Simulation summary

At the r²SCAN level, BaCaCoN2 (C2/m) (at 300 K) shows a κph of 4.9 W m-1 K-1, a lattice thermal conductivity without isotope scattering of 4.9 W m-1 K-1, a lattice thermal conductivity including grain-boundary scattering (100 nm grains) of 3.1 W m-1 K-1, a phonon thermal diffusivity Dph of 2.6 mm²/s, an isochoric volumetric heat capacity of 1.85 MJ/(m³ K) and a specific-heat-weighted anharmonic phonon linewidth in percent of frequency of 2.3.
At the r²SCAN+U level, rhombohedral BiNi2ScO6 (R3, no. 146) (at 600 kelvin) shows an ω at 50% κph accumulation of 56 cm⁻¹ and an ω at 90% κph accumulation of 110 cm⁻¹.
According to r²SCAN+rVV10, monoclinic SnC2O4 (tin(II) oxalate) (C2/c, no. 15) has an enthalpy of formation of -1.3 eV/atom.
At the HSE06 with spin–orbit coupling level, monoclinic Cu2InGaTe2Se2 (C2, no. 5) shows a relaxation-time-normalized electrical conductivity of the undoped crystal at 600 K of 0.00068 ×10¹⁸ per Ω m s and a relaxation-time-normalized electrical conductivity of the undoped crystal at 900 K of 0.020 ×10¹⁸ per Ω m s.
According to r²SCAN, rhombohedral Ba3La4O9 (R3, no. 146) has an elastic stiffness constant C11 of 147 GPa, an elastic stiffness constant C12 of 81.7 GPa, an elastic stiffness constant C13 of 58.7 GPa, an elastic stiffness constant C33 of 154 GPa, an elastic stiffness constant C44 of 23.5 GPa and an elastic stiffness constant C14 of 1.4 GPa.
According to r²SCAN with spin–orbit coupling, electrons in Ba2LaTaO6 (P21/c) has a Seebeck coefficient (1e+18 cm⁻³ doping, 600 K) of -686 uV/K, a Seebeck coefficient (1e+19 cm⁻³ doping, 600 K) of -488 uV/K, a Seebeck coefficient (1e+20 cm⁻³ doping, 600 K) of -294 uV/K and a Seebeck coefficient (1e+21 cm⁻³ doping, 600 K) of -131 uV/K.
According to PBEsol with spin–orbit coupling, tetragonal Mg3PtAu2 (P4/mmm, no. 123) has a transition temperature Tc calculated with μ* set to 0.10 of 0.16 K and a transition temperature Tc calculated with μ* set to 0.16 of 0.00 K.
According to r²SCAN, tetragonal Hf2Ni (I4/mcm, no. 140) has a plasma energy ħω_p along a of 1.9 eV and a ħω_p,c of 2.2 eV.
At the r²SCAN+rVV10 level, Rb2PtS2 (Immm) shows a hull distance of 0.0 meV atom⁻¹, a cohesive energy of 3.89 eV/atom, a density of 5.54 g/cm³ and a heat of formation with spin-orbit effects included of -1.094 eV/atom.
According to r²SCAN, L21 ScAu2In has a one-dimensional r.m.s. amplitude of vibration of scandium atoms at 0 K of 0.049 Å, a one-dimensional r.m.s. amplitude of vibration of gold atoms at 0 K of 0.042 Å and a one-dimensional r.m.s. amplitude of vibration of indium atoms at 0 K of 0.041 Å.
At the r²SCAN level, HgGeS (P3m1) shows a powder d_eff of 42.6 pm/V, a d_max for E(2ω) ∥ E(ω) of 62.0 pm/V and a nonlinear optical Miller delta δM of 0.042 pm/V.
At the r²SCAN+U level, orthorhombic BaCo(SeO3)2 (Pnma, no. 62) (at 300 kelvin) shows a cubic force at classical thermal amplitudes (% of harmonic) of 17, a percentage contribution of four-phonon processes to the scattering of heat-carrying phonons of 16 and a wave-like tunneling share of κL in percent of 23.